DFT results

Calculations on a (001) slab of Sc₂AlN₃ (I4/mmm) (13.1 Å film) with DFT (r2SCAN) yield an electron affinity of 2.60 eV. With DFT (PBEsol), we obtain for a (10-10) slab of RhAgO₂ (P6₃/mmc) (13.2 Å film) an electron affinity of 4.64 eV. Calculations on a (001) slab of tetragonal WPbO₄ (5.8 Å film) with HSE06@PBE (remark: doubtful: the step to a band edge, which was taken from another method's bands, may not hold here) yield an electron affinity of 2.81 eV. With DFT (r2SCAN), we obtain for a (11-20) slab of α-GeTe (12.7 Å film) an electron affinity of 4.10 eV. In the lab, GeTe (R3m) shows an electron affinity of 4.2 eV (2e+20 carriers per cm³, from Al-Al2O3-GeTe junction, tunnelling). Calculations on a (11-20) slab of trigonal NbLiO₃ (10.3 Å film) with WC yield an electron affinity of 3.84 eV. Experiment gives NbLiO3 (R3c) an electron affinity of 1.5 eV. With AM05, we obtain for the (11-20) surface of Cd2SSe (R3m) (8.4 Å film) an electron affinity of 4.18 eV. Calculations on a (11-20) slab of ordered CdSe₀.₅Te₀.₅ (P3m1) (8.9 Å film) with DFT (PBE) yield an electron affinity of 3.99 eV. With DFT (r2SCAN), we obtain for the (110) surface of K2NaAlF6 (Fm-3m) (8.6 Å film) an electron affinity of 1.58 eV. With DFT (PBEsol), we obtain for the (001) surface of GeSi3 (Cmcm) (3.9 Å film, hydrogen-capped) an electron affinity of 3.01 eV. Calculations on the (11-20) surface of In2Al3As4Sb (R3m) (8.4 Å film) with DFT-LDA yield an electron affinity of 4.16 eV. With hybrid DFT (HSE06), we obtain for a freestanding sheet of SnSiS₂Se₂ (Pm) (1 layer) (remark: doubtful) an electron affinity of 5.33 eV. With SCAN, we obtain for the (100) surface of GeSiO4 (Cmmm) (9.1 Å film) an electron affinity of 4.96 eV.